First-principles data

tetragonal LiBaAlBi2 (I-4m2, No. 119) by PBEsol -> average volume per atom 28.9 Å³/atom